Computed values

Formula, Symmetry, System, Method, Remark, Result
φ-AgIn2, I4/mcm, uniaxial strain ε = +1% along [110], GGA-PBEsol, -, density of states within about 0.2 eV of the Fermi level 0.393 states/eV per atom
SrLaPt2P2, P-3m1, -, rev-vdW-DF2, -, density of states within about 0.2 eV of the Fermi level 0.226 states/eV per atom
Sc2S, P63mc, at 2 gigapascals, LAK, -, density of states within about 0.2 eV of the Fermi level 0.877 states/eV per atom
Ge2Si, P63/mmc, with the lattice vectors of Ni2Si, WC, -, density of states within about 0.2 eV of the Fermi level 0.365 states/eV per atom
Cr2AuN, Pmmn, -, r2SCAN meta-GGA, not the ground state; doubtful, density of states within about 0.2 eV of the Fermi level 0.828 states/eV per atom
Nb3B4, Immm, uniaxial strain ε = +3.6% along [100], optPBE-vdW, -, density of states within about 0.2 eV of the Fermi level 0.299 states/eV per atom
PtPdSi2, P21/m, "(100) biaxial strain, ε = -1%", optB88-vdW, -, "density of states within about 0.2 eV of the Fermi level 0.252 states/eV per atom; energy relative to the unstrained cell 2.378 meV/atom; mean in-plane stress, positive in tension -2.394 GPa"
LaAgO3, Pm-3m, -, vdW-DF-cx, -, density of states within about 0.2 eV of the Fermi level 0.178 states/eV per atom
CrCo2PdN, P4/mmm, uniaxial strain ε = +2.4% along [001], DFT-LDA, -, density of states within about 0.2 eV of the Fermi level 1.329 states/eV per atom; spin polarisation near the Fermi level -0.89 %; largest spin moment on one atom 1.736 μB
ScTaMo4, C2/m, -, vdW-DF-C09, -, density of states within about 0.2 eV of the Fermi level 0.749 states/eV per atom
Nb3In, P4/mmm, -, HSE06 hybrid DFT, -, density of states within about 0.2 eV of the Fermi level 0.433 states/eV per atom; shear modulus (Hill average) 66.89 GPa; Young's modulus (Hill average) 175.3 GPa; elastic constant C11 253.1 GPa; elastic constant C12 123.6 GPa; elastic constant C13 111.4 GPa
In2Au4SbBi, Fmmm, -, SCAN+rVV10, doubtful: it relaxed to a cell whose proportions differ from the given one's by over 8%, density of states within about 0.2 eV of the Fermi level 0.414 states/eV per atom